When an ordered monolayer of the thiol C12H26S (R-SH → RS* + ½ H2, R = dodecyl) on unmodified cobalt (0001) (4.76 molecules per nm², 1 per cell) is calculated with rev-vdW-DF2 (remark: not checked against measurements; uncertain by about 0.2 μB), the change in the ferromagnetic slab's spin moment on coating is -0.7 μB per molecule.
We ran RPBE on r2SCAN+rVV10 geometries on an orthorhombic (Pca2_1) ZrO2(001) ferroelectric capacitor with Mo(110) electrodes at zero bias (8 cation planes thick, bcc Mo strained to fit the film, abrupt single-domain model, polarization counted from cubic fluorite, with 1/2 N added for each outermost cation at its top interface, polarized toward the top interface) (remark: not checked against measurements) and found that its shift of the top interface's electron barrier from the stoichiometric interface's is -0.48 eV.
We ran r2SCAN+rVV10 on the band of the rock of CH3 bonded to N (the lower in wavenumber of 2 such; one mode per cell) at the reacting site after the step N-Hf(NH2)(NEtMe)2* + NH3 → N-Hf(NH2)2(NEtMe)* + HNEtMe (earlier: Hf(NEtMe)4 binds at N-H and loses NEtMe as HNEtMe, then NH3 replaces the grafted group's NEtMe with NH2, releasing HNEtMe) on β-Si3N4(0001) with 6.0 NH2/nm² and 6.0 NH/nm² (1.5 nm² cell) (remark: the product may have lower forms) and found that its share of the named motion in the band is 67 %.
We ran ωB97M-V//ωB97X-D3(BJ) on the vapor-phase ligand metathesis of BBr3 with Al(C2H5)3 giving BBr2CH2CH3 and Al(C2H5)2Br (remark: not checked against measurements) and found that its activation enthalpy at 298 K (from separated reactants, singlet path) is -5.1 kJ/mol.
When a C atom (in CH3; bonded to 3 H, and to 3 Cu of the surface) of the adsorbed product of the step InMe3 → InMe2* + Me* on bare Cu(111) (coverage 1.14 per nm²) is calculated with RPBE ΔSCF on r2SCAN+rVV10 geometries (remark: its lab check passed, but had no case like this; the product may have lower forms), the core-level C 1s binding energy (from the Fermi level, calibrated to one measured line) is 283.70 eV.
When an ordered monolayer of the amine C12H27N (R-NH2 → RNH2*, R = dodecyl) on unmodified platinum (111) (3.75 molecules per nm², 1 per cell) is calculated with optB88-vdW on rev-vdW-DF2 geometries (remark: not checked against measurements), the reaction energy per molecule (from the uncoated surface and the gas, negative if favourable) is -2.44 eV.
When the band of the C-C stretch of CH bonded to two C and Ru (mixed with the bend of CH bonded to two C and Ru; the higher in wavenumber of 2 such; 2 modes per cell) at the reacting site after the step RuCp2 → Ru(C5H5)* + C5H5* on bare Al(111) (1.1 nm² cell) is calculated with r2SCAN+rVV10 (remark: such values missed their lab check in r2SCAN+rVV10; the product may have lower forms), the harmonic wavenumber (intensity-weighted mean) is 1366 cm-1 and the harmonic wavenumber with D in place of H is 1333 cm-1.
We ran HSE on Ta on Cd's site in zinc-blende CdTe [F-43m] (net spin 1 μB at charge +2 and 2 μB at charge +1) and found that its transition level above valence band (+2/+1) is 0.48 eV and its transition level below conduction band (+2/+1) is 1.03 eV.
When P on C's site at the threading edge (a-type) dislocation in SiC [P63mc] (4H polytype, Burgers vector 1/3⟨11-20⟩, line along [0001], glide plane (1-100), lowest core structure found, one defect per 10.1 Å of line) is calculated with HSE06 on r2SCAN geometries (remark: not checked against measurements), the most stable charge state (at the core, Fermi level at mid-gap) is 0.00 e, the most stable charge state (in the bulk, Fermi level at mid-gap) is 1 e, the transition level above the bulk valence band (+2/+1, at the core) is 1.01 eV, the transition level above the bulk valence band (+1/0, at the core) is 1.54 eV and the transition level above the bulk valence band (0/-1, at the core) is 1.72 eV.
When a 4-atom W cluster on hydroxylated α-Al2O3(0001), with 15.3 bridging OH per nm² (lowest form found, unreacted with the surface) is calculated with r2SCAN+rVV10 (remark: this method missed its lab check; may include a change of the surface itself; the intact adatom is only metastable; rests on an intact structure that is metastable against reacting with the surface), the binding energy per atom against isolated adatoms (positive if bound) is 3.20 eV and the energy to detach one atom as an isolated adatom is 4.84 eV.
When As substituting for Se in sphalerite ZnSe (charge -1, no free-carrier scattering, 1e20 defects/cm³) is calculated with PBEsol (partly with r2SCAN force constants) + T-matrix and Boltzmann transport (remark: the same calculation in r2SCAN missed its lab check on dopants that give free carriers; the defect's scattering is probably a little low; the change in the bonds probably reaches beyond the atoms calculated), the lattice thermal conductivity at 200 K is 27.6 W/(m K), the lattice thermal conductivity at 400 K is 12.4 W/(m K) and the lattice thermal conductivity at 600 K is 7.57 W/(m K).
We ran LC-ωPBE-D3(BJ)/SMD//B3LYP-D4 on the aqueous cleavage of the Si-C bond of SiF3-CH2OH (a cluster model of a low-k film, as made or after a plasma) by F⁻ (3 further explicit waters, etchant at 1 mol/L, associative path) (remark: this method missed its lab check; the change with temperature is unreliable) and found that its log10 of the Eyring rate per bond in s⁻¹ (80 °C, 1 mol/L of etchant) is -5.7.
When the gas-phase reaction TiPh(OMe)3 → Ti(OMe)3 + Ph is calculated with a collision-limit estimate on r2SCAN-D4//PBE0-D3(BJ) (remark: not checked against measurements), the log10 of an upper bound on the high-pressure rate constant in s⁻¹ (200 °C) is -11.2, the log10 of an upper bound on the high-pressure rate constant in s⁻¹ (300 °C) is -5.9 and the log10 of an upper bound on the high-pressure rate constant in s⁻¹ (400 °C) is -2.1.
We ran ωB97M-V/C-PCM//B3LYP-D4 on the aqueous cleavage of the Ge-O bond of Ge(OH)3-OSiH3 (a cluster model of SiGe's oxide) by OH⁻ (no further explicit waters, etchant at 1 mol/L, associative path) (remark: this method missed its lab check; with so few waters the barrier may be far off) and found that its Gibbs energy barrier at 25 °C (largest rise from the reactants or any minimum reached first) is 35.2 kJ/mol and its log10 of the Eyring rate per bond in s⁻¹ (25 °C, 1 mol/L of etchant) is 6.6.
When an unsupported 0.59-nm-thick nanosheet with (001) faces, made of TaAs [I4_1md] (4 atomic layers, unlike faces with the top one Ta-terminated, with 8.4 N atoms/nm² adsorbed in an ordered layer on the top face, 300 K, current along the less conductive in-plane <100> axis) is calculated with PBEsol on rescaled r2SCAN geometries (remark: not checked against measurements), the ballistic conductance per width is 4.83 G₀/nm, the ballistic conductance per cross-sectional area is 0.643 ×10¹⁵ S/m², the ratio to the bulk's ballistic conductance per area is 15.9, the ratio to the bulk's conductivity (at the same constant relaxation time) is 8.40 and the ratio to the clean film's ballistic conductance (along the same crystal direction) is 1.01.
When Y on Hf's site next to interstitial H in HfSiO4 [I41/amd] (charge 0) is calculated with r²SCAN, the Bader charge of Si (one atom 3.6 Å from the defect's centre) is 3.18 e.
We ran r2SCAN with semicore states on a Zn atom (bonded to 5 O at 1.93 to 2.45 Å) in amorphous In-Zn oxide (In:Zn = 1:3) (defect-free, quenched sample 7) (remark: such values missed their lab check; a learned potential made the glass) and found that its quadrupole coupling C_Q of ⁶⁷Zn is 29.7 MHz.
We ran ωB97M-V/SMD//B3LYP-D4 on the aqueous cleavage of the Si-C bond of Si(OH)2-CH2 in the ring Si(OH)2CH2(SiH2CH2)2 (a cluster model of SiC or SiCO) by HF2⁻ (3 further explicit waters, etchant at 1 mol/L, associative path) (remark: this method missed its lab check) and found that its electronic energy of the reactant complex relative to the separated reactants is -49.6 kJ/mol, its electronic energy of the first transition state relative to the separated reactants (Si-F forms) is 4.2 kJ/mol, its electronic energy of the intermediate relative to the separated reactants (adduct) is -8.2 kJ/mol, its electronic energy of the second transition state relative to the separated reactants (Si-C breaks and 3 H transfers) is 88.0 kJ/mol and its electronic energy of the product complex relative to the separated reactants is -144.9 kJ/mol.
When F migration by the interstitial mechanism in V2N [P-31m] (in the fastest direction, within the (001) plane) is calculated with PBEsol + harmonic transition-state theory on rescaled r2SCAN geometries and vibrations (remark: not checked against measurements; reaching this path from the most stable site may cost more), the log10 of the diffusivity in m²/s (100 °C) is -12.3, the log10 of the diffusivity in m²/s (400 °C) is -9.8, the log10 of the diffusivity in m²/s (800 °C) is -8.6, the activation energy of diffusion (Arrhenius slope at 400 °C) is 0.42 eV and the log10 of the diffusion prefactor D0 in m²/s (400 °C) is -6.6.
We ran binary-encounter-Bethe (BEB) theory on G0W0 levels//ωB97X-D3(BJ) on gaseous GeH2MeCl (name: chloro(methyl)germane) (remark: not checked against measurements) and found that its electron energy at the peak of the ionization cross section is 66 eV.
We ran r²SCAN on Pd substituting for Al in luzonite-type Ga3AlAs4 (an ordered alloy) (remark: this charge state isn't settled) and found that its distance from the Pd atom to its nearest neighbour, As (charge +1) is 2.41 Å, its displacement of the Pd atom from the lattice site (charge +1) is 0.23 Å, its distance from the Pd atom to its nearest neighbour, As (charge 0) is 2.41 Å, its displacement of the Pd atom from the lattice site (charge 0) is 0.24 Å, its distance from the Pd atom to its nearest neighbour, As (charge -1) is 2.43 Å and its displacement of the Pd atom from the lattice site (charge -1) is 0.15 Å.
When an H atom (of a hydroxyl; nearest O at 1.054 and 1.44 Å; its O has Ga at 1.83 Å (which has 4 O), Ga at 1.92 Å (3 O)) at interstitial H (charge -1; as a hydroxyl; nearest metals Ga at 2.3 Å, Ga at 2.4 Å, Ga at 2.6 Å, Ga at 2.7 Å and Zn at 3.1 Å) in amorphous gallium-zinc oxide (5:1 Ga:Zn) is calculated with LAK on r2SCAN geometries (remark: such values missed their lab check, which had only other elements; a learned potential made the glass; metals trap two of the electrons), the quadrupole coupling C_Q of ²H is 0.095 MHz and the field-gradient asymmetry η is 0.24.
We ran rev-vdW-DF2 on an ordered monolayer of the phosphonic acid C2H7O3P (R-PO(OH)2 → RPO3H* + H*, R = ethyl, H* on a surface anion) on clean wurtzite ZnO(10-10) slab (2.98 molecules per nm², 1 per cell) (remark: not checked against measurements) and found that its reaction energy per molecule (from the uncoated surface and the gas, negative if favourable) is -3.43 eV and its reaction energy per area (from the uncoated surface and the gas, negative if favourable) is -10.2 eV/nm².
We ran HSE on an O vacancy near the interface of SiO2 on the (0001) and (000-1) faces of 4H-SiC (5.2 Å into the amorphous SiO2 from interface 1, the Si face, (0001), of 4H-SiC against SiO2, total charge 0, reaction: Si-Si + a free H atom → Si• + H-Si, or a bridge of H) (remark: one path at one site in one model; more than one step, with one saddle converged; not checked against measurements) and found that its reverse barrier is 1.98 eV.
When Bi substituting for Zn in MgZn3Se4 [P-43m] (an ordered alloy, with the pure elements as reservoirs) is calculated with rev-vdW-DF2 with HSE06 band edges (remark: not converged with the cell's size; not checked against measurements), the formation energy with Fermi level in mid gap is 1.86 eV and the most stable charge with Fermi level in mid gap is 1 e.
We ran ωB97M-V//ωB97X-D3(BJ) on the gas-phase dissociative electron attachment e⁻ + AsMe2(NEt2) → AsMe2⁻ + NEt2 (remark: not checked against measurements) and found that its thermochemical threshold energy at 0 K is 1.72 eV.
When an O atom (bonded to 2 In and 1 Ga; 2.68 Å from the defect) at interstitial H (charge -1; as a hydroxyl; nearest metals Zn at 2.6 Å, In at 2.6 Å, Ga at 2.6 Å, Zn at 2.6 Å and Ga at 2.7 Å) in amorphous In-Ga-Zn-O (In:Ga:Zn = 5:1:3) is calculated with r²SCAN (remark: such values missed their lab check; a learned potential made the glass; it may ionize in a larger cell; metals trap two of the electrons, and in HSE06 such forms are almost never as stable as charge +1; includes a lasting rearrangement of the glass; the sign means little, as η is near 1), the quadrupole coupling C_Q of ¹⁷O is 5.08 MHz and the field-gradient asymmetry η is 0.92.
We ran HSE06-D3(BJ)//r2SCAN+rVV10 on the reaction O-B(OMe)2* + H2O → O-B(OH)(OMe)* + MeOH (co-reactant's ligand exchange; following O-H* + B(OMe)3 → O-B(OMe)2* + MeOH; the grafted B is bonded to one O of the surface) on α-cristobalite SiO2(101) with a single-silanol density of 4.9 nm⁻² (1.63 nm² cell) (remark: r2SCAN+rVV10 missed its lab check on barriers; a higher saddle may lie on the way) and found that its activation barrier (from the adsorbed state) is 0.90 eV, its transition-state energy (relative to the separated reactants) is 0.16 eV, its reverse barrier (from the adsorbed products) is 0.59 eV and its overall barrier (largest rise from any state to a later one, desorption included) is 1.03 eV.
When the reaction OH* + H2S → SH* + H2O (surface group's replacement) on bixbyite-structure In2O3(111) surface hydroxylated with 3.4 bridge-bonded OH per nm² (1.78 nm² cell) is calculated with RPBE//r2SCAN+rVV10 (remark: not checked against measurements; a barrierless path may exist; the product isn't quite the equation's; the saddle may be that of another motion), the activation barrier (from an intermediate) is 0.18 eV, the transition-state energy (relative to the separated reactants) is 0.00 eV, the reverse barrier (from an intermediate) is 0.46 eV and the overall barrier (largest rise from any state to a later one, desorption included) is 0.18 eV.
We ran HISS on Ba substituting for Zr in monoclinic ZrO2 (net spin 1 μB at charge -1 and 0 μB at charge -2) (remark: one charge is never the lowest (negative U); such barriers missed their lab check, and real ones can be far lower) and found that its classical capture barrier from the configuration-coordinate curves (electron capture at charge -1) is 0.76 eV and its Marcus capture barrier (electron capture at charge -1) is 1.02 eV.
We ran GGA-PBEsol on the band of the Ga-O stretch of OH bonded to Ga and Mo (one mode per cell) at the reacting site before the step O-MoO2Cl* + H2O → O-MoO2(OH)* + HCl (earlier: MoO2Cl2 binds at O-H and loses Cl as HCl) on a-InGaZnO4 (6.9 OH/nm²) (1.2 nm² cell) (remark: not checked against measurements; one small patch, and a learned potential made the glass) and found that its infrared intensity (per cell, field normal to the surface) is 18 km/mol.
When dissociation of adsorbed SiH2I2 into SiH2I* and I* on Si-terminated CoSi2(111) bearing 1.3 ⁱPr-amd per nm² (1.49 nm² cell, iPr-amd: N,N'-diisopropylacetamidinate) is calculated with optB88-vdW//rev-vdW-DF2 (remark: not checked against measurements), the reaction energy (each species adsorbed separately) is -1.15 eV.